First-principles data

| Compound | Theory | Remark | Stretched Rh-C bond length in the TS geometry (bond breaking) [Å] | Length of the forming C-O bond in the transition state [Å] | Magnitude of the TS imaginary frequency with the slab atoms held fixed [1/cm] | Transition-state net Bader charge of the adsorbate [e] | E_ZPE(TS) − E_ZPE(IS) [eV] |
|---|---|---|---|---|---|---|---|
| reaction Rh(Cp)* + O* → Rh* + cyclo[CH(O)CHCHCHCH]* on Rh(111) | rev-vdW-DF2 | the saddle is only one stage's, and another may be higher; DFT didn't follow the whole path | 2.20 | 2.03 | 370 | -0.34 | -0.10 |